At the r²SCAN ΔSCF on r²SCAN+rVV10 geometries level, a surface O atom (bonded to 3 Zn, and to Ga of the adsorbate; 0.1 Å above the adsorbate-free surface's top heavy atom) beside the adsorbed product of the step O-H* + O-GaMe2* → (O)2GaMe* + CH4 (earlier: GaMe3 binds at O-H and loses Me as CH4) on hydroxylated wurtzite ZnO(0001) with a bridging OH density of 5.6 × 10¹⁴ cm⁻² (surface concentration Γ = 0.92 nm⁻²) (remark: its lab check passed, but had no case like this; the slab has an unscreened polarization field; the product may have lower forms) shows a core-hole screening contribution to the O 1s BE shift relative to the substrate signal of 0.04 eV.

According to PBEsol ΔSCF on HSE06 geometries, an O atom (bonded to 4 Hf at 2.10 to 2.38 Å; 2.7 Å from the defect's centre; 4.2 Å into the amorphous HfO2 from the SiO2/HfO2 interface nearest the channel's lower face) at an O vacancy (charge 0; 4.8 Å into the amorphous HfO2 from the SiO2/HfO2 interface nearest the channel's upper face) in a stack of HfO2/SiO2 on Si(110) (remark: atoms' shifts narrowly missed their lab check; one small model of the interface; includes this model's interface dipole) has a ΔE<sub>FS</sub>(O 1s) relative to the mean line in defect-free amorphous SiO<sub>2</sub> on the channel's upper face of -1.36 eV.

According to r²SCAN ΔSCF on r²SCAN+rVV10 geometries, an O atom (in C9H17N2O3Zr; bonded to 2 O) of the adsorbed product of the step O-Zr(C5H5)(NMe2)2* + O3 → O-Zr(C5H5)(NMe2)(NMeCH2-OOOH)* (earlier: ZrCp(NMe2)3 binds at O-H and loses NMe2 as HNMe2) on α-cristobalite SiO2(101) with 4.9 single silanols per nm² (coverage 0.61 per nm²) (remark: its lab check passed, but had no case like this; the product may have lower forms; less sure, as electrons probably drifted into a level that the hole pulls down) has a core-hole screening contribution to the O 1s BE shift relative to the substrate signal of -0.47 eV.